{"formula": "MgVO3", "sg": "Cmcm, orthorhombic", "case": "molybdenum-on-vanadium substitution (Mo_V), on 1 of 6 sublattice sites", "xc": "HSE06 hybrid DFT", "calculated E_gap (HOMO-LUMO) [eV]": 2.169, "net magnetic moment of the simulation cell (spin only) [μ_B]": 5, "max. atomic spin moment ms [μ_B]": 0.801}
{"formula": "Ba2TiSnO6", "sg": "Amm2, orthorhombic", "case": "neutral copper at an interstitial site (Cu_i), 30-atom supercell", "xc": "LDA+U", "calculated E_gap (HOMO-LUMO) [eV]": 0.000}
{"formula": "Ga5Al2As7", "sg": "Imm2, orthorhombic", "case": "neutral vacant gallium site (Va_Ga) (site 1 of 3), 28-atom supercell", "xc": "HSE06 hybrid DFT", "calculated E_gap (HOMO-LUMO) [eV]": 0.000}
{"formula": "W2CrSe4Te2", "sg": "P3m1, trigonal", "xc": "optB88-vdW", "remark": "not the ground state; doubtful: the cells may be in different spin or electronic states, so their differences needn't come from the stated change", "calculated E_gap (HOMO-LUMO) [eV]": 0.660}
{"formula": "Si8C7Ge", "sg": "F-43m, cubic", "xc": "r2SCAN meta-GGA", "calculated E_gap (HOMO-LUMO) [eV]": 0.000}
{"formula": "CuHgF5", "sg": "C2/m", "xc": "HSE06 hybrid DFT", "calculated E_gap (HOMO-LUMO) [eV]": 2.362, "max. atomic spin moment ms [μ_B]": 1.285}
{"formula": "LuF3", "sg": "Pm-3m, cubic", "case": "neutral copper at an interstitial site (Cu_i), 32-atom supercell", "xc": "r2SCAN+D3(BJ)", "calculated E_gap (HOMO-LUMO) [eV]": 0.979}
{"formula": "ordered Cd0.5Zn0.5S0.625Te0.375", "sg": "P3m1, trigonal", "case": "neutral vacant tellurium site (Va_Te) (next to 4 Zn), 48-atom supercell", "xc": "HSE06 hybrid DFT", "calculated E_gap (HOMO-LUMO) [eV]": 0.425, "net magnetic moment of the simulation cell (spin only) [μ_B]": 0.006, "max. atomic spin moment ms [μ_B]": 0.000}
{"formula": "Rb2PbO3", "sg": "Pnma, orthorhombic", "case": "indium-on-lead substitution (In_Pb), on 1 of 4 sublattice sites", "xc": "HSE06 hybrid DFT", "calculated E_gap (HOMO-LUMO) [eV]": 1.422, "net magnetic moment of the simulation cell (spin only) [μ_B]": 1, "max. atomic spin moment ms [μ_B]": 0.877}
{"formula": "2H-WSe2", "case": "tellurium-on-tungsten substitution (Te_W), on 1 of 8 sublattice sites", "xc": "r2SCAN+rVV10", "calculated E_gap (HOMO-LUMO) [eV]": 0.060}
{"formula": "CuAu-ordered CuInS2", "sg": "P-4m2", "case": "Au substituting for In, 1 in 8", "xc": "optB88-vdW", "calculated E_gap (HOMO-LUMO) [eV]": 0.000}
{"formula": "MgCrP2O7", "sg": "C2, monoclinic", "case": "arsenic-on-phosphorus substitution (As_P), x_As = 12.5%", "xc": "GAM", "calculated E_gap (HOMO-LUMO) [eV]": 0.652}
{"formula": "Ga3AlNAs3", "sg": "Pmm2, orthorhombic", "case": "cadmium-on-gallium substitution (Cd_Ga) (site 3 of 3), on 1 of 12 sublattice sites", "xc": "HSE06 hybrid DFT", "calculated E_gap (HOMO-LUMO) [eV]": 0.000}
{"formula": "SnGe11", "sg": "P-4m2, tetragonal", "case": "neutral vacant germanium site (Va_Ge) (site 1 of 6), 24-atom supercell", "xc": "HSE06 hybrid DFT", "calculated E_gap (HOMO-LUMO) [eV]": 0.000}
{"formula": "In5GaAs2Sb4", "sg": "P1", "case": "neutral As-on-Sb antisite (site 4 of 4), 36-atom cell", "xc": "HSE06 hybrid DFT", "calculated E_gap (HOMO-LUMO) [eV]": 0.000}
{"formula": "SrRu2O6", "sg": "P-31m, trigonal", "case": "magnesium-on-strontium substitution (Mg_Sr), x_Mg = 25%", "xc": "SG4", "calculated E_gap (HOMO-LUMO) [eV]": 0.000}
{"formula": "zincblende GaAs", "case": "indium-on-gallium substitution (In_Ga), on 1 of 27 sublattice sites", "xc": "GAM", "calculated E_gap (HOMO-LUMO) [eV]": 0.000}
{"formula": "BaFeTeO6", "sg": "P312, trigonal", "xc": "r2SCANh", "calculated E_gap (HOMO-LUMO) [eV]": 2.160, "max. atomic spin moment ms [μ_B]": 1.889}
{"formula": "Sr4HfO6", "sg": "R-3c, rhombohedral", "case": "neutral vacant strontium site (Va_Sr) (6-fold site), 44-atom supercell", "xc": "HISS", "remark": "doubtful: the step to a band edge, which was taken from another method's bands, may not hold here", "calculated E_gap (HOMO-LUMO) [eV]": 0.034}
{"formula": "MgCd2Hg4Te7", "sg": "P1, triclinic", "case": "indium-on-mercury substitution (In_Hg) (site 2 of 4), on 1 of 8 sublattice sites", "xc": "DFT (PBEsol)", "calculated E_gap (HOMO-LUMO) [eV]": 0.000}
{"formula": "SnPbS2", "sg": "Pmmm", "case": "Sb substituting for S (next to 2 Pb and 4 Sn), 1 in 12", "xc": "r2SCAN+rVV10", "calculated E_gap (HOMO-LUMO) [eV]": 0.000}
{"formula": "FeSi-type RuGe", "case": "chromium-on-ruthenium substitution (Cr_Ru), on 1 of 16 sublattice sites", "xc": "HSE06 hybrid DFT", "calculated E_gap (HOMO-LUMO) [eV]": 0.000, "net magnetic moment of the simulation cell (spin only) [μ_B]": 2, "max. atomic spin moment ms [μ_B]": 3.311}
{"formula": "alpha-Zn3V2O8", "case": "germanium-on-zinc substitution (Ge_Zn) (site 1 of 2), on 1 of 6 sublattice sites", "xc": "HSE06 hybrid DFT", "calculated E_gap (HOMO-LUMO) [eV]": 2.623}
{"formula": "Sn3Ge8Si", "sg": "P3m1", "case": "As substituting for Si, 1 in 4", "xc": "DFT (PBEsol)", "remark": "doubtful: the moment doesn't fit the electron count, so bands are partly filled on this k-mesh", "calculated E_gap (HOMO-LUMO) [eV]": 0.000}